DFT results

Bi2TlO4Br in P4/mmm, tetragonal was studied in r2SCAN meta-GGA, where its mean Bader charge (Tl) equals 1.69 e, its mean Bader charge (Bi) equals 1.86 e, its mean Bader charge (Br) equals -0.73 e and its mean Bader charge (O) equals -1.17 e.